Simulation summary

compound & system & theory & remark & Arrhenius activation energy of the reaction from the adsorbed state (250 °C) [eV] & log10 of the rate constant of the reaction from the adsorbed state in s⁻¹ (250 °C) & log10 of the reverse rate constant in s⁻¹ (250 °C) & log10 of the reaction probability per collision (250 °C) \\
\hline
bare Ru(0001) & reaction Ru(tmm)(CO)3 → C7H5O3Ru* + H* (by C-H scission; Ru(tmm)(CO)3 = tricarbonyl(trimethylenemethane)ruthenium) at a full inhibitor layer of 1,3-diisopropylimidazol-2-ylidene (bound by IiPr → C9H15N2* + ½ H2; 1.9 per nm²), 1.57 nm² cell, gas at 10 Pa & transition-state theory on rev-vdW-DF2//r2SCAN+rVV10 & not checked against measurements; the inhibitors move aside, over an unknown barrier; with estimated vibrations & 0.90 & 3.8 & 6.6 & -11.2 \\